First-principles data

Calculations on cubic Al16Ir7Ca6 [No. 225] with DFT-r2SCAN yield an orbital-resolved DOS at EF for Ca 3d (eV⁻¹ per Ca atom) of 0.31, an orbital-resolved DOS at EF for Ir 5d (eV⁻¹ per Ir atom) of 0.22 and an orbital-resolved DOS at EF for Al 3p (eV⁻¹ per Al atom) of 0.21.
With r2SCAN+rVV10, we obtain for rhombohedral RhCa2B [No. 160] an orbital-resolved DOS at EF for Ca 3d (eV⁻¹ per Ca atom) of 0.43, an orbital-resolved DOS at EF for Rh 4d (eV⁻¹ per Rh atom) of 0.34 and an orbital-resolved DOS at EF for B 2p (eV⁻¹ per B atom) of 0.37.